Computed values

| formula | symmetry | system | functional | remark | result |
|---|---|---|---|---|---|
| Pt2Al3 | P-3m1 | - | HSE | - | density of states within about 0.2 eV of the Fermi level 0.152 states/eV per atom |
| Ta4Fe5Ge | P4/mmm, #123 | at the lattice parameters of V4Fe5Ge | GGA-PBEsol | - | density of states within about 0.2 eV of the Fermi level 0.703 states/eV per atom; spin polarisation near the Fermi level 54.68 %; largest spin moment on one atom 0.818 μB |
| cubic Laves phase LaNi2 | - | - | optPBE-vdW | - | density of states within about 0.2 eV of the Fermi level 0.611 states/eV per atom |
| CdRuNi2C | P4/mmm | - | GGA-PBEsol | - | density of states within about 0.2 eV of the Fermi level 0.413 states/eV per atom; shear modulus (Hill average) 100.9 GPa; Young's modulus (Hill average) 263.7 GPa; elastic constant C11 354.1 GPa; elastic constant C12 168.8 GPa; elastic constant C13 125.7 GPa |
| TaWZrS6 | Cm | - | BEEF-vdW | - | density of states within about 0.2 eV of the Fermi level 0.387 states/eV per atom |
| PbZnSSe | R-3m | - | GGA-PBEsol | - | density of states within about 0.2 eV of the Fermi level 0.038 states/eV per atom |
| NbRu2RhAl2 | P4mm, #99 | - | DFT-LDA | - | density of states within about 0.2 eV of the Fermi level 0.501 states/eV per atom |
| Co2In | C2/m, #12 | - | PBEsol+SOC | - | density of states within about 0.2 eV of the Fermi level 1.086 states/eV per atom; largest spin moment on one atom 1.578 μB; largest orbital moment on one atom, in size 0.079 μB |
| Co5Pd2 | C2/m | - | r²SCAN | - | density of states within about 0.2 eV of the Fermi level 0.739 states/eV per atom; spin polarisation near the Fermi level -65.94 %; largest spin moment on one atom 1.995 μB |
| MnCo | R-3m | - | GGA-PBEsol | not the ground state; doubtful | density of states within about 0.2 eV of the Fermi level 1.695 states/eV per atom; mean Fermi velocity 3.127 10⁵ m/s; energy relative to the CsCl type structure 18.79 meV/atom |
| Y2O | P-3m1, #164 | - | HSE | - | density of states within about 0.2 eV of the Fermi level 0.771 states/eV per atom; mean Fermi velocity 3.655 10⁵ m/s |
| Zr3Pd2NiAl3 | P-62m | -1% uniaxial strain along [11-20] | TPSS | - | density of states within about 0.2 eV of the Fermi level 0.520 states/eV per atom |